At the MS-PBEl level, Heusler ZrRu<sub>2</sub>Sn ((001) in-plane biaxial strain of -0.5%) shows an E<sub>strain</sub> of 1.181 meV per atom and an average of the two in-plane principal stresses (tension taken as positive) of -2.015 GPa.

At the rVV10 level, SnSi7 [P-4m2] (+1% biaxial strain in the (001) plane) shows an E<sub>strain</sub> of 1.897 meV per atom and an average of the two in-plane principal stresses (tension taken as positive) of 1.389 GPa.

According to PBEsol, Pb<sub>3</sub>CdSnS<sub>5</sub> [R3m] (-1% axial strain in the [0001] direction) has an E<sub>strain</sub> of 0.422 meV per atom and a uniaxial normal stress (compression negative) of -0.557 GPa.

At the PBEsol level, MgSe [R3m] (+1% axial strain in the [1-100] direction) shows an E<sub>strain</sub> of 0.339 meV per atom and a uniaxial normal stress (compression negative) of 0.420 GPa.

At the LDA level, NbCoSi [F-43m] (+1.5% axial strain in the [111] direction) shows an E<sub>strain</sub> of 2.882 meV per atom and a uniaxial normal stress (compression negative) of 4.368 GPa.

At the MS2 level, Ge<sub>2</sub>Si [I4<sub>1</sub>/amd] ((110) in-plane biaxial strain of -1%) shows an E<sub>strain</sub> of 2.172 meV per atom and an average of the two in-plane principal stresses (tension taken as positive) of -1.618 GPa.

At the r²SCAN level, ZrMo2O8 [C2/c] (+2% uniaxial strain along [100], other dimensions held) shows an E<sub>strain</sub> of 3.051 meV per atom and a uniaxial normal stress (compression negative) of 3.676 GPa.

According to MACE-MPA-0 (machine-learned potential), ordered Hg<sub>0.2</sub>Zn<sub>0.8</sub>S<sub>0.2</sub>Se<sub>0.8</sub> [R3m] (+1% biaxial strain in (10-10), no Poisson relaxation) has an E<sub>strain</sub> of 1.926 meV per atom and an average of the two in-plane principal stresses (tension taken as positive) of 1.240 GPa.

At the PBEsol level, SnGe12Si3 [P3m1] (+3% biaxial strain in the (0001) plane) shows an E<sub>strain</sub> of 20.01 meV per atom and an average of the two in-plane principal stresses (tension taken as positive) of 4.356 GPa.

At the PET-OMat-S (machine-learned potential) level, ordered In<sub>0.8</sub>Ga<sub>0.2</sub>P<sub>0.4</sub>Sb<sub>0.6</sub> [R3m] ((0001) in-plane biaxial strain of +0.8%) shows an E<sub>strain</sub> of 1.085 meV per atom and an average of the two in-plane principal stresses (tension taken as positive) of 0.689 GPa.

According to PET-MAD-S 1.6 (machine-learned potential), AuLiCuPSe<sub>4</sub> [I-4] (+1.5% axial strain in the [001] direction) has an E<sub>strain</sub> of 0.507 meV per atom and a uniaxial normal stress (compression negative) of 0.495 GPa.

At the r²SCAN level, Sc<sub>2</sub>Se<sub>3</sub> [Immm] (-0.5% axial strain in the [010] direction) shows an E<sub>strain</sub> of 0.306 meV per atom and a uniaxial normal stress (compression negative) of -0.726 GPa.